DFT results

molybdenum oxytrifluoride (space group P4_2/mnm, No. 136) by r2SCAN+rVV10 => energy of formation -2.5 eV/atom
CsGeH3 (space group P2_1/m, No. 11) by G0W0 with the Bethe-Salpeter equation (from r2SCAN) (remark: estimated for the indirect exciton, with the direct one at 3.97 eV) => calculated optical gap by G0W0 and the Bethe-Salpeter equation 3.72 eV